Computed values

With HSE06 ΔSCF on r2SCAN+rVV10 geometries, we obtain for a surface Mg atom (bonded to 5 O, and to Br of the adsorbate; 0.1 Å above the adsorbate-free surface's top heavy atom) beside reacted HBr (split into Br (on Mg) and H (on O)) on clean MgO(100) (surface concentration Γ = 0.71 nm⁻²) (remark: its lab check passed, but had no case like this; its calibration, in a metal, may not carry over; other products may be lower) a Mg 2p3/2 core-electron binding energy (CEBE) from the adsorbate-free substrate's vacuum level on a scale anchored to one measured line of 53.89 eV.